First-principles data

GaAlTe2, sheet, +0.8% biaxial strain in its plane / PBE+D3(BJ) (remark: doubtful) / IP: 5.4 eV
WMoO6, nanosheet / DFT-PBE (remark: doubtful) / IP: 8.1 eV
SnGeBi4Te8, nanosheet, in-plane uniaxial ε = +1%, ⊥ shortest lattice translation / HSEsol (remark: doubtful: the k-points may have missed a band edge, or a crossing of bands) / IP: 5.4 eV
BSb, sheet / HSE06@PBE / IP: 4.6 eV